At the r2SCAN+rVV10 level, ZrGeTe3Se in Cmc21 shows a hole effective mass along the lightest in-plane direction of 0.46 m_e and a hole mass anisotropy ratio m*_max/m*_min in the layer plane of 2.2.